First-principles data

When a C atom (bonded to 3 Si at 1.79 to 1.80 Å; 2.1 Å from the defect's centre; 3.6 Å into the 4H-SiC from the interface) at a Si vacancy (charge -2; spin moment 2 μB; 5.3 Å into the 4H-SiC from the interface) in a stack of 4H-SiC(11-20) with an overlayer of SiO2 is calculated with PBEsol ΔSCF on HSE06 geometries (remark: atoms' shifts narrowly missed their lab check; one small model of the interface; the mean of any spin-split line), the C 1s binding energy minus its average over interior sites of the 4H-SiC without the defect is -2.33 eV.